First-principles data

| Compound | Space group | Theory | Energy of formation [eV/atom] |
|---|---|---|---|
| LiTaO$_2$ | P6$_3$/mmc | r2SCAN | -2.62 |